DFT results

hydroxylated rutile SnO2(110), with 4.7 terminal OH and 4.7 bridging OH per nm², surface O atom (bonded to 2 Sn, and to Ga of the adsorbate; 0.7 Å below the adsorbate-free surface's top heavy atom; one of 2 alike) beside the adsorbed product of the step O-H* + O-GaMe2* → (O)2GaMe* + CH4 (earlier: GaMe3 binds at O-H and loses Me as CH4), coverage 0.78 per nm²; r2SCAN+rVV10 (remark: the product may have lower forms); min. O-Sn bond distance: 2.04 Å; largest bond length d(O–Sn): 2.07 Å; substrate–adsorbate bond distance d(O–Ga): 2.15 Å